Calculated properties

amorphous InGaZnO<sub>4</sub> cooled from the melt at 270 K/ps, Zn atom (bonded to 4 O; 3.96 Å from the defect) at interstitial H (charge +1; as a hydroxyl; nearest metals Zn at 2.5 Å, Ga at 2.6 Å, In at 2.6 Å, Zn at 2.9 Å and In at 3.1 Å); r2SCAN (remark: not checked against measurements; a learned potential made the glass; without the cell's charged background, about 0.2 eV higher per unit of positive charge; with the core hole its sign may differ); Zn 1s XPS binding energy shift (initial-state approximation) referenced to the mean of all Zn sites in the defect-free film: 0.02 eV; initial-state Zn 1s core-level shift (CLS) from the same atom's binding energy in the pristine structure: 0.01 eV